DFT results

formula & system & theory & remark & result \\
\hline
a 3-layer stack of BN in Ab Bc Ca stacking & sites lettered from the bottom, anions in capitals & rev-vdW-DF2 & not checked against measurements; this method probably binds layers somewhat too strongly & interlayer binding energy per unit area per interface 20.81 meV/Å^2 \\
5-layer MoSe$_{2}$ in AbA BcB CaC BcB AbA stacking & anion positions in capital letters, lowest atomic plane first & r2SCAN+rVV10 & not checked against measurements & interlayer binding energy per unit area per interface 21.74 meV/Å^2 \\
untwisted (0°) bilayer of MgCl$_{2}$ atop PtS$_{2}$ under in-plane interlayer translation from AbC AbC to AbC BcA & stacking notation starts at the bottom, capitals mark anions, common in-plane lattice imposed on the layers & rev-vdW-DF2 & not checked against measurements; this method probably binds layers somewhat too strongly & interlayer binding energy, AbC AbC stacking 14.55 meV/Å^2; sliding barrier out of AbC AbC stacking 13.22 meV per unit cell; sliding barrier normalized by interface area, out of AbC AbC stacking 1.196 meV/Å^2; sliding energy barrier from AbC BcA stacking 10.95 meV per unit cell \\
a bilayer of GaSe-type GaInS2 (S-In-Ga-S from the bottom) on ZrS2 sliding from AbC AccA to AbC BaaB stacking & sites lettered from the bottom, anions in capitals, strained to a common lattice & rev-vdW-DF2 & not checked against measurements; this method probably binds layers somewhat too strongly & interlayer binding energy (in AbC AccA stacking) 17.49 meV/Å²; sliding barrier out of AbC AccA stacking 20.55 meV per unit cell; area-normalized sliding barrier for sliding away from AbC AccA stacking 1.738 meV/Å^2; sliding barrier out of AbC BaaB stacking 6.52 meV per unit cell \\
5-layer WSe$_{2}$ film, AbA–CaC–BcB–CaC–AbA stacked from the bottom & anion positions in capital letters, lowest atomic plane first & rev-vdW-DF2 & not checked against measurements; sensitive to the choice of valence shells & interlayer binding energy per unit area per interface 22.47 meV/Å^2 \\
two α-In$_{2}$Se$_{3}$-type Al$_{2}$Te$_{3}$ layers, the upper one fourfold side up and the lower one fourfold side down, sliding from AbBcA BaCcB to AbBcA CbAaC stacking & anion positions in capital letters, lowest atomic plane first & rev-vdW-DF2 & not checked against measurements; sensitive to the choice of valence shells & interlayer binding energy per unit area 17.59 meV/Å^2; theoretical shear strength for interlayer slip 321 MPa \\
2L-WS$_{2}$ on 1L-MoS$_{2}$ (AbA BaB AcA stacking, lettered from the bottom) & stacking notation starts at the bottom, capitals mark anions, common in-plane lattice imposed on the layers & rev-vdW-DF2 & not checked against measurements; this method probably binds layers somewhat too strongly & interlayer binding energy per unit area per interface 22.56 meV/Å^2 \\
bilayer of α-In2Se3-type Ga2Te3 (fourfold side up) on α-In2Se3-type Ga2Te3 (fourfold side down) sliding from AbBcA BcAaB to AbBcA CaBbC stacking & anion positions in capital letters, lowest atomic plane first & DFT (LDA) & not checked against measurements; rough, as the gap is nearly or fully closed; a layer's own planes slip at some shifts, so it may keep its form only by symmetry; the LDA lacks long-range dispersion & interlayer binding energy (in AbBcA BcAaB stacking) 16.58 meV/Å² \\
bilayer of PtSSe (Se-Pt-S from the bottom) on H-MoTe2 sliding from AbA BaC to AbA CbA stacking & stacking notation starts at the bottom, capitals mark anions, common in-plane lattice imposed on the layers & rev-vdW-DF2 & not checked against measurements; sensitive to the choice of valence shells & layer-layer binding energy in the AbA BaC registry 21.09 meV/Å^2; barrier to in-plane interlayer translation out of AbA BaC stacking 29.79 meV per unit cell; areal energy barrier for lateral sliding out of the AbA BaC stacking order 2.695 meV/Å^2; sliding barrier (out of AbA CbA stacking) 8.31 meV per unit cell; max. interlayer shear stress (initial stacking AbA BaC) 537 MPa \\
antiparallel bilayer of GaSe-type AlSe on PtSe2 sliding from AbC AccA to AbC BaaB stacking & stacking notation starts at the bottom, capitals mark anions, common in-plane lattice imposed on the layers & optB86b-vdW & not checked against measurements; sensitive to the choice of valence shells & interlayer binding energy (in AbC BaaB stacking) 20.41 meV/Å²; sliding barrier out of AbC BaaB stacking 17.97 meV per unit cell; sliding barrier per area (out of AbC BaaB stacking) 1.491 meV/Å²; sliding barrier out of AbC AccA stacking 16.90 meV per unit cell; peak interlayer shear stress (out of AbC BaaB stacking) 341 MPa \\
WSe$_{2}$/MoSe$_{2}$/WSe$_{2}$ trilayer with AbA BcB AbA stacking (bottom to top) & stacking notation starts at the bottom, capitals mark anions, common in-plane lattice imposed on the layers & rev-vdW-DF2 & not checked against measurements; sensitive to the choice of valence shells & interlayer binding energy per unit area per interface 22.60 meV/Å^2 \\
a 3-layer stack of GaS in AbbA CaaC AbbA stacking & sites lettered from the bottom, anions in capitals & optB86b-vdW & not checked against measurements; this method probably binds layers somewhat too strongly & interlayer binding energy per unit area per interface 19.22 meV/Å^2 \\